Calculated properties

When gaseous GeH3(SMe)⁻ (doublet, anion of: (methanethiolato)germane) is calculated with ωB97X-D3(BJ) (remark: the ion is at best metastable), the maximum H–Ge–S valence angle is 157 °. When Y-doped wurtzite Al$_{0.67}$Sc$_{0.33}$N with Y on 16.7% of cation sites ((0001) film, ε$_{xx}$ = ε$_{yy}$ = -3%, single SQS cell (Al$_{24}$Sc$_{16}$Y$_8$N$_{48}$)) is calculated with PBEsol (remark: not checked against measurements), the longitudinal wave velocity along the c axis at constant electric displacement is 7.76 km s⁻¹. When C on the O site in monoclinic hafnium(IV) oxide (space group P2$_1$/c) (charge +1, spin 1/2, on the O site with 3 Hf at a mean 2.08 Å, about C1 symmetry, nucleus: Hf with 7 O at 2.05 to 2.24 Å, 3.03 Å from the atom with the most spin) is calculated with PBEsol on HSE06 geometries (remark: the isotropic part lacks core polarization), the isotropic hyperfine coupling constant of ¹⁷⁷Hf is 11.9 MHz and the ¹⁷⁷Hf anisotropic hyperfine parameter b (A∥ = a + 2b) is 1.02 MHz. When a pair made of an interstitial O atom and B on the Ge site in zinc-blende Si$_{0.5}$Ge$_{0.5}$ (an ordered alloy, charge -1, atom: B with 1 O at 1.41 Å and 3 Si at 2.09 Å, part of the defect) is calculated with HSE06 ΔSCF on r²SCAN geometries (remark: such values missed their lab check, which had only other elements; one k-point can split like atoms by about 0.3 eV), the B 1s core-level binding energy shift relative to substitutional B on the Ge site in charge state -1 is 0.76 eV. We ran B3LYP-D4/C-PCM with no outer waters on aqueous [Ag(HSO4)(H2O)3] (roughly tetrahedral, singlet, ligand bound by 1 sulfuryl O, protonated at sulfuryl O; ligand, in any protonation state: sulfate) and found that its bond length from Ag to the ligand's sulfuryl O is 2.514 Å, its shortest Ag–OH2 bond length is 2.292 angstrom and its longest Ag–OH2 bond length is 2.578 angstrom. We ran ωB97M-V//ωB97X-D3(BJ) on the fragmentation of gas-phase GeCl(NH$_2$)$_3$⁺ to NH$_2$⁺ and neutral GeCl(NH$_2$)$_2$ (remark: not checked against measurements) and found that its ΔE$_{diss}$(0 K) is 5.76 eV. When gaseous Ta(NMe2) (name: (dimethylamido)tantalum) is calculated with B2GP-PLYP-D3(BJ)//ωB97X-D3(BJ) (remark: not checked against measurements; spin-contaminated; a ground state's spin is unsure), the adiabatic ionisation energy is 6.51 eV. When Re$_3$N (space group P-6m2) is calculated with HSE06 (remark: not checked against measurements), the a-axis ρ₀λ figure of merit in the constant-mean-free-path approximation is 10.8 ×10⁻¹⁶ Ω m², the (ρ₀λ)_c, constant mean free path is 6.31 ×10⁻¹⁶ Ω m² and the direction-averaged ρ₀λ product (constant mean free path approximation) is 8.72 ×10⁻¹⁶ Ω m². When the reaction [C4H9O3P]H* + HfCl4 → [C4H9O3P]HfCl3* + HCl at a full inhibitor layer of butylphosphonic acid (bound by BuPO3H2 + OH* → PC4H10O3* + H2O; 5.4 per nm²) on OH-terminated amorphous Al$_2$O$_3$ (7.2 OH nm⁻²) (supercell area of 1.11 nm²) is calculated with HSE06-D3(BJ)//r²SCAN+rVV10 (remark: not checked against measurements; from a constrained structure, not a true saddle; one patch of a glass that a learned potential made; the reference layer relaxed to a lower form; the slab has a lower form; the top may be a constrained point on the way into the layer), the transition-state energy relative to the separated reactants is 0.29 eV. We ran r2SCAN on Si on C's site near the interface of SiO2 on the polar faces of 4H-SiC (3.8 Å into the 4H-SiC from interface 1, the Si face, (0001), of 4H-SiC against SiO2, at a site bonded to 4 Si, Fermi level at the VBM of 4H-SiC, against Si and graphite) (remark: one site in one model; not checked against measurements) and found that its formation energy, charge state +1 is 3.61 eV and its formation energy, charge state 0 is 3.64 eV. When a pair made of an interstitial H atom and N on the O site in bixbyite diindium trioxide (space group Ia-3) (charge 0, C1 symmetry, local vibrational mode: the 4th highest of 4, mainly a stretch of In-N) is calculated with r2SCAN (remark: may lie within the host's longitudinal optical band), the mode kinetic energy fraction on the defect N is 0.35, the squared amplitude of the normalized mass-weighted eigenvector on a nearby O atom (larger value of 2 such atoms) is 0.18, the fraction of the mode's kinetic energy on a nearby O atom (smaller contribution of 2 such atoms) is 0.03 and the angle of the mode eigenvector to a ⟨111⟩ axis at the defect's nitrogen atom is 23 °. When the reaction CO2* → CO* + O* on Al/Ni-terminated NiAl(110) precovered with 4.3 CO per nm² (A = 0.94 nm²) is calculated with harmonic transition-state theory on r²SCAN+rVV10//rev-vdW-DF2 (remark: the same calculation in rev-vdW-DF2 missed its lab check on clean surfaces' barriers; any barrier to entering the layer is left out; the saddle is mainly another motion than the bond's breaking), the log₁₀ of the reaction probability per gas-surface collision at 300 °C, without blocking by the layer is -0.3. We ran RPBE//rev-vdW-DF2 on the decomposition of surface-bound N$_2$H$_4$ to surface-bound NH$_2$NH and H on Mo(110) with 8.9 coadsorbed Cl atoms per nm² (A = 1.12 nm²) (remark: not checked against measurements; the layer rearranges into a higher form than its reference, and a lower one may exist) and found that its ΔE$_{rxn}$ (species adsorbed separately) is -0.21 eV. When SiH$_2$I$_2$ over hydroxylated h-La$_2$O$_3$(0001) (hexagonal, 10.0 OH per nm²) (coverage 0.83 per nm², reacted: split into SiH2I (on O) and I (on La), 1 I-Si bond opened) is calculated with HSE06-D3//r²SCAN+rVV10 (remark: not checked against measurements; one of several forms of this termination; the surface is metastable, as it has a lower form; other products may be lower), the adsorption energy of the reacted state relative to the gas-phase molecule (negative if exothermic) is -3.64 eV. We ran r²SCAN-D4/SMD//B3LYP-D4 on neutral Si–Ge bond hydrolysis in SiH$_2$(OH)–Ge(GeH$_3$)$_3$ (SiGe cluster model) in water (adduct-free direct route in pure H₂O, 3 explicit waters in addition to the reactants) (remark: this method missed its lab check; ωB97M-V's barriers for Ge and SiGe are far above those from measured etch rates) and found that its maximum Gibbs energy rise from the reactants or any minimum to a later transition state at 25 °C is 59.0 kJ mol⁻¹ and its log10 of the reaction rate per bond in 1/s from the Eyring equation for pure water at 25 °C is 2.5. We ran HSE06 on r²SCAN geometries on a Zn atom (neighbours O at 1.99, 1.99, 2.07, 2.14 and 2.31 Å; H at 1.80 Å; nearest metal Zn at 2.50 Å; 1.8 Å from the defect) at interstitial H (charge 0; as H on metal; nearest metals Zn at 1.8 Å, Zn at 1.8 Å, Zn at 1.8 Å, In at 2.9 Å and Zn at 3.3 Å) in a-InGaZnO (In:Ga:Zn = 5:1:6) (remark: a learned potential made the glass; the structure isn't a minimum in HSE06; the isotropic part lacks core polarization; this form is never the stable one in HSE06) and found that its contact hyperfine coupling to the Zn-67 nucleus is -43.0 MHz, its zinc-67 principal hyperfine parameter A of smallest magnitude is -34.8 MHz, its intermediate-magnitude principal value of the ⁶⁷Zn hyperfine tensor is -41.0 MHz and its ⁶⁷Zn hyperfine principal value (largest in magnitude) is -53.0 MHz.